DFT results

LaRhPdSnSb (space group P4/nmm) / r2SCAN / formation energy from the elements: -0.9 eV per atom